First-principles data

[r2SCAN+rVV10] SrAuSn (P6₃/mmc, #194): electronic DOS in a window of about ±0.2 eV centered on the Fermi energy = 0.787 states/eV per atom
[r²SCAN] Sc₂Ru₄BCSi₂ (Amm2, #38): electronic DOS in a window of about ±0.2 eV centered on the Fermi energy = 0.310 states/eV per atom
[LDA (VWN)] CaPd₂Sn (R3̄m, #166), uniaxial ε_[11̄00] = +4.5%, ε⊥ = 0: electronic DOS in a window of about ±0.2 eV centered on the Fermi energy = 0.512 states/eV per atom, average band velocity magnitude at EF = 6.968 10⁵ m/s
[GGA-PBEsol] Sc₃Sb₂S (Immm, #71): electronic DOS in a window of about ±0.2 eV centered on the Fermi energy = 0.369 states/eV per atom, polycrystalline shear modulus in the Voigt-Reuss-Hill approximation = 44.96 GPa, Hill Young's modulus EH = 113.7 GPa, νH = 0.264, longitudinal sound velocity vl (polycrystalline) = 5.206 km/s, polycrystalline transverse sound velocity = 2.947 km/s
[r²SCAN] TaPd₂ (Immm, #71), biaxially strained by +2.4% in the (001) plane (remark: doubtful: the average over energy may be far from the value at the Fermi level itself, and can even change the other way): electronic DOS in a window of about ±0.2 eV centered on the Fermi energy = 0.582 states/eV per atom
[HSE] rock-salt GaP: electronic DOS in a window of about ±0.2 eV centered on the Fermi energy = 0.431 states/eV per atom, average band velocity magnitude at EF = 9.955 10⁵ m/s
[r2SCAN+SOC] TaWGeSi₃ (P4mm, #99), biaxially strained by +0.8% in the (100) plane: electronic DOS in a window of about ±0.2 eV centered on the Fermi energy = 0.215 states/eV per atom
[r²SCAN] ordered PbGe₀.₇₅Sn₀.₂₅ (P3m1, #156): electronic DOS in a window of about ±0.2 eV centered on the Fermi energy = 0.261 states/eV per atom
[AM05] MgNbCo2 (P4/mmm), on the lattice of MgNbPt2: electronic DOS in a window of about ±0.2 eV centered on the Fermi energy = 1.051 states/eV per atom
[HSE] CuMo₅ (Cmmm, #65), keeping the TiMo₅ lattice: electronic DOS in a window of about ±0.2 eV centered on the Fermi energy = 0.687 states/eV per atom
[AM05] TiNiCuAl (F4̄3m, #216), at a pressure of 4 GPa: electronic DOS in a window of about ±0.2 eV centered on the Fermi energy = 0.500 states/eV per atom, average band velocity magnitude at EF = 3.139 10⁵ m/s
[r²SCAN] ordered HgS₀.₇₅Se₀.₂₅ (I4/mmm, #139): electronic DOS in a window of about ±0.2 eV centered on the Fermi energy = 0.432 states/eV per atom
[vdW-DF-C09] HfCuAg (I4mm, #107), keeping the HfAuAg lattice: electronic DOS in a window of about ±0.2 eV centered on the Fermi energy = 0.590 states/eV per atom, average band velocity magnitude at EF = 2.484 10⁵ m/s
[optB88-vdW] SrRhZnAl₂ (I4mm, #107): electronic DOS in a window of about ±0.2 eV centered on the Fermi energy = 0.540 states/eV per atom
[HSE] Ta3Nb2W (Cmmm): electronic DOS in a window of about ±0.2 eV centered on the Fermi energy = 0.968 states/eV per atom
[SOGGA] BaFe₂C₂ (I4/mmm, #139): electronic DOS in a window of about ±0.2 eV centered on the Fermi energy = 0.662 states/eV per atom, polycrystalline shear modulus in the Voigt-Reuss-Hill approximation = 72.51 GPa, Hill Young's modulus EH = 184.3 GPa, single-crystal elastic constant C11 = 297.0 GPa, single-crystal elastic constant C12 = 104.4 GPa, single-crystal elastic constant C13 = 67.71 GPa